Simulation summary

| formula | space group | method | remark | mixing energy relative to LaPtGa$_{3}$ and LaPtGe$_{3}$ in the I4mm structure [meV/atom] |
|---|---|---|---|---|
| Ga$_{3}$Ge$_{3}$La$_{2}$Pt$_{2}$ | C2, no. 5 | WC | doubtful: it includes the strain energy of another functional's geometry | -25.46 |